First-principles data

Calculations on the reactant complex of the gas-phase oxidative addition Co(CO)3 + SiH2Cl2 → CoH(SiHCl2)(CO)3 (doublet) with ωB97X-D3(BJ) yield an entropy at 298 K and 1 bar relative to the separated reactants of -161.9 J/(mol K), a Co-Cl distance (additional bond between the two reactants) of 2.20 Å, a Co-Cl Mayer bond order (additional bond between the two reactants) of 0.76, a total Hirshfeld charge on the first reactant's atoms of 0.27 e and a net spin population on the first reactant's atoms of 1.04. Calculations on a 5-layer stack of WSe2 in AbA BcB AbA CaC AbA stacking (sites lettered from the bottom, anions in capitals) with optB86b-vdW (remark: not checked against measurements) yield a spacing between the facing atomic planes of layers 1 and 2 (from the bottom) of 3.197 Å, a spacing between the facing atomic planes of layers 2 and 3 (from the bottom) of 3.197 Å, a spacing between the facing atomic planes of layers 3 and 4 (from the bottom) of 3.198 Å and a spacing between the facing atomic planes of layers 4 and 5 (from the bottom) of 3.199 Å. Calculations on the reaction Zn(py)2* + 2 F* → Zn vacancy + ZnF2(py)2(g) (py = pyridine) at a top Zn atom (originally bonded to 4 F and 1 O) on fluorinated wurtzite ZnO(10-10), with 11.9 F per nm² (1.34 nm² cell) with RPBE//r2SCAN+rVV10 (remark: not checked against measurements; the surface is metastable, as it has a lower form) yield a desorption energy of the etch product of 0.33 eV. With PBEsol on r2SCAN geometries, we obtain for the coherent twin boundary with (111) as the twin plane in GaP in #216 (a rotation twin, with 10×10²⁰ free electrons per cm³) (remark: not checked against measurements) a fault energy of 9.5 mJ/m². With r2SCAN+rVV10, we obtain for an antiparallel bilayer of PtS2 in AbC AcB stacking (under a vertical pressure of 8 GPa, sites lettered from the bottom, anions in capitals) (remark: not checked against measurements) an interlayer spacing between the facing atomic planes of 2.362 Å, an electrostatic potential step (vacuum above minus below) of 192.6 mV, an interlayer shear mode of rigid layers of 34.4 cm-1, an interlayer breathing mode of rigid layers of 61.0 cm-1, a mean electrostatic potential at the upper layer's atoms minus the lower's of 176.8 mV and an electron transfer from the lower layer to the upper of -9.34 ×10¹² cm⁻². Calculations on Pb on Si's site in α-quartz SiO2 in P3221 (net spin 1 μB at charge -1 and 0 μB at charge -2) with HSE06 yield a transition level above valence band (-1/-2) of 4.98 eV and a transition level below conduction band (-1/-2) of 2.84 eV. With HSE06 (partly with r2SCAN force constants) + T-matrix and Boltzmann transport, we obtain for Zn on Ga's site in wurtzite GaN in P63mc (charge -1, no free-carrier scattering, averaged over directions) (remark: the same calculation in r2SCAN missed its lab check on dopants that give free carriers; the defect's scattering is probably a little low) a threshold defect concentration (lowering the lattice thermal conductivity at 300 K by 10%) of 3.7e+19 cm⁻³ and a threshold defect concentration (lowering the lattice thermal conductivity at 300 K by 50%) of 7.3e+20 cm⁻³. Calculations on an isolated system of one neutral lithium atom and one neutral cadmium atom (lowest electronic state found, spin-unrestricted) with scalar-relativistic r2SCAN yield an expectation value of S² (2.4 Å apart) of 0.76 and an expectation value of S² (2.6 Å apart) of 0.76. With HSE06, we obtain for near-interfacial V_O in an amorphous Al2O3/InGaZnO4 bilayer, both layers amorphous (4.3 Å into the amorphous Al2O3 from interface 1, at a site bonded to 4 Al) (remark: one site in one model; one charge is only metastable; includes a wider rearrangement of the stack; a lower structure may be missing; this method missed its lab check; includes rebonding) a mass-weighted displacement ΔQ between the charge states (+2/0) of 16.2 amu^½ Å. Calculations on a vacuum-separated HfO2 (011) slab containing 8 cation planes and constructed from the non-centrosymmetric orthorhombic structure (space group Pca2_1) (polar axis c, at -3% biaxial strain, with 1 × (OH⁻ added on the positive face and H⁺ added on the negative face) per 35 Å² cell) with HSE06 on r2SCAN+rVV10 geometries (remark: not checked against measurements; it may have no barrier to the lower form; sensitive to the arrangement of H; only metastable) yield a vacuum level at the polarization's positive face minus that at its negative face of 0.82 eV and a change in ionisation energy from the bare film (from the bulk band edge, mean of both faces) of -0.50 eV. Calculations on the reaction Ti(CH3)Cl3(g) + 5/2 [AlCl3]2(g) + 15/2 H2(g) → Al3Ti(s) + Al(CH3)Cl2(g) + AlCl(g) + 15 HCl(g) with ωB97M(2) with measured sublimation enthalpies and rev-vdW-DF2's formation energy of the solid (remark: the same calculation in ωB97M-V missed its lab check) yield a reaction enthalpy at 298 K of 18.32 eV. With r2SCAN, we obtain for Ni on Si's site in diamond cubic Si in Fd-3m (net spin 1 μB at charge +1 and 0 μB at charge 0) (remark: the spin is unsure; such barriers missed their lab check, and real ones can be far lower) a Marcus capture barrier (electron capture at charge +1) of 0.83 eV, a classical capture barrier from the configuration-coordinate curves (hole capture at charge 0) of 0.00 eV and a Marcus capture barrier (hole capture at charge 0) of 0.00 eV.